Computed values

We ran PBE0-D3(BJ) on the gas-phase reaction ZnH(NEtMe) → Zn + HNEtMe and found that its magnitude of the transition state's imaginary frequency is 1085 cm-1, its Zn-H distance in the transition state (breaking bond) is 1.629 Å, its Zn-N distance in the transition state (breaking bond) is 2.033 Å and its N-H distance in the transition state (forming bond) is 1.810 Å. When a surface W atom (bonded to 14 W; 3.4 Å below the surface's top heavy atom; one of 16 alike) of (110) surface of tungsten with a 2×1 superstructure of oxygen in threefold hollows at half-monolayer coverage is calculated with r2SCAN+rVV10, the shortest bond length W-W is 2.72 Å and the longest bond length W-W is 3.17 Å.